Task: estimate the PBE result for BaSrHfTiO₆ (space group I4̄, no. 82).
Answer: ω_max(Γ) of the simulation cell 780.4 cm^-1

Task: estimate the PBE result for Ag4Br3Cl (space group Pm-3m).
Answer: ω_max(Γ) of the simulation cell 125.4 cm^-1 and E_mix (ref. AgCl and AgBr, both Fm3̄m) 3.094 meV per atom

Task: estimate the PBEsol result for Mg₂Cd₂HgTe₂Se₃ (space group P1, no. 1).
Answer: ω_max(Γ) of the simulation cell 281.3 cm^-1 and E_mix (ref. Mg₂Cd₂HgTe₅ and Mg₂Cd₂HgSe₅, both C2) 17.85 meV per atom

Q: What does PET-MAD-S 1.6 (machine-learned potential) give for InGa₃Te₄ (space group I4̄2m, no. 121)?
A: The ω_max(Γ) of the simulation cell is 212.3 cm^-1.